DFT-r2SCAN run on trigonal InGa5SbAs5 [P3m1, No. 156] finished: formation energy from the elements = -0.38 eV atom⁻¹
DFT (LDA) run on InScN2 [P3m1] (remark: without LO-TO splitting) finished: highest Γ-point phonon frequency = 574 cm-1
DFT-r2SCAN run on HfZrN2 [P-3m1], -0.75% uniaxial strain along [11-20] finished: average lateral strain = 0.154 %
PET-OMat-S (machine-learned potential) run on hexagonal ScGaO3 [P63/mmc, No. 194] finished: mean atomic volume = 11.4 Å^3/atom
DFT-PBE run on orthorhombic W2MoO9 [Cmmm, No. 65] finished: computed band gap = 0.27 eV
PBEsol+SOC run on rocksalt strontium selenide, P = 4 GPa finished: computed band gap = 1.81 eV [experiment: SrSe (NaCl type, Fm-3m) at ambient pressure: optical gap = 3.73 eV (300 K, absorption edge)]
DFT-r2SCAN run on Ti2ZrO6 [Immm], on the lattice of Hf2ZrO6 (remark: doubtful) finished: CBM effective mass = 1.94 m_0
LDA+U run on NaKNiF4 [I4mm], +2.4% biaxial strain in the (001) plane, other dimensions held finished: magnetic moment per atom = 0.29 μB/atom
DFT (LDA) run on CaIr2As2 [I4/mmm], on the lattice of CaCo2As2 finished: electronic density of states near the Fermi level (within about 0.2 eV) = 0.486 states/eV per atom
PET-OMAD-S (machine-learned potential) run on cubic CsW2N6 [Fd-3m, No. 227] finished: bulk modulus = 86 GPa
DFT-PBE run on monoclinic TaNbO5 [P21/m, No. 11], +2.4% strain along [010], no Poisson relaxation finished: average nearest-neighbour interatomic distance = 1.952 angstrom, shortest O–neighbor distance in the first coordination shell = 1.888 angstrom, maximum distance from O to its first-shell neighbors = 2.176 angstrom
DFT-PBEsol run on cubic SnPb3 [Fm-3m, No. 225] finished: formation energy from the elements = 0.03 eV atom⁻¹
DFT-r2SCAN run on manganotapiolite (manganese tantalate) finished: maximum site-projected spin moment = 4.520 μ_B
DFT-PBEsol run on tetragonal Pb2SnTiO6 [P4/mmm, No. 123], P = 12 GPa finished: length of lattice vector a = 5.533 angstrom, unit-cell parameter c = 3.932 angstrom, calculated density = 9.338 g/cm³, average nearest-neighbour interatomic distance = 2.096 angstrom
DFT (LDA) run on orthorhombic Fe2CoNi [Pmmm, No. 47] (remark: doubtful) finished: mean atomic volume = 10.0 Å^3/atom
DFT-PBE run on trigonal HgZn3S4 [P3m1, No. 156], (0001)-plane biaxial strain: -1.5% finished: mean atomic volume = 21.3 Å^3/atom